crystal & symmetry & case & method & remark & magnetic moment [μ_B/atom] \\
\hline
MnN & I4/mmm, #139 & -1% biaxial strain in the (001) plane & PBEsol & - & 0.00 \\
CrCuSrS$_3$ & P2$_1$/m, #11 & spins 90° spiral & WC & - & 0.00 \\
PuF3 & P63/mmc & +2.4% uniaxial strain along [11-20] & r2SCAN & - & 1.25 \\
FePt3Ni4 & Immm & - & PBEsol+SOC & - & 0.85 \\
TiMnIr6 & P-6m2 & - & PBEsol & - & 0.08 \\
CaIrFeGe2 & I-4m2 & - & PBEsol & - & 0.16 \\
MnBPb & P2$_1$/m, #11 & spins up-down-up-down & AM05 & - & 0.00 \\
Hg$_3$CoTi$_4$ & P4/mmm, #123 & - & PBEsol & doubtful: it relaxed to a cell whose proportions differ from the given one's by over 8% & 0.17 \\
Fe$_2$VCSn & P4/mmm, #123 & - & rMGGAC & not the ground state & 1.00 \\
NiPdPtFe$_5$ & Imma, #74 & - & PBEsol & - & 1.83 \\
CoV & Pm-3m, #221 & - & r2SCAN+SOC & - & 0.98 \\
CrPt2 & Immm & on the lattice of NbPt2 & PBEsol & - & 0.65 \\